Calculated properties

r²SCAN predicts that orthorhombic CSbTa3 in Cmcm, no. 63 has a N(EF) of 0.42 per eV per atom.